DFT results

* SrP2 (P2_1/c, No. 14): Boltzmann equation in r²SCAN Wigner coherence term as a fraction of the total lattice thermal conductivity at 300 K (r2SCAN, Boltzmann transport) 11.09 %, κL,max/κL,min at 300 K (r2SCAN, BTE) 1.29, lattice contribution to the thermal conductivity along the least conducting axis at 300 K, calculated by solving the BTE with the r²SCAN functional 1.26 W m-1 K-1, average frequency-normalised phonon linewidth at 300 K (Boltzmann transport, r2SCAN) 2.83 %, r2SCAN BTE lattice thermal conductivity at 300 K, averaged over x, y and z 1.43 W m-1 K-1
* Lu2WO6 (P2/c): an optimally tuned hybrid (PBE-based) tuned short-range exact-exchange admixture 26.2 %, spread of the Wannier function used for tuning 1.18 Å²
* Cu2CdGeTeSe3 (Cm, No. 8): r²SCAN calculated EP at the smallest direct gap 1.47 eV
* inverse perovskite La3SnN, (211) slab: r²SCAN γ_surf 0.94 J m-2
* Sr2La2MgTi3O12 (P1, No. 1): HSE06 formation energy per atom -3.32 eV/atom
* CuPt-ordered Ga0.5Al0.5As: HSE06 largest principal value of the lattice thermal conductivity tensor at 300 K (HSE06, phonon BTE) 46.56 W m-1 K-1, κL enhancement of the isotopically pure crystal over natural abundance at 300 K in HSE06 1.89 %
* Y3ZrN4 (Cmmm, No. 65): r²SCAN bulk modulus B0 193 GPa
* Sc2TiO5 (Amm2): r²SCAN ε_inf 4.40, min. optical phonon freq. (Γ point) 118 cm^-1, maximum phonon frequency ω_max at Γ (with NAC) 859 cm^-1, mean infrared-active phonon frequency 250 cm^-1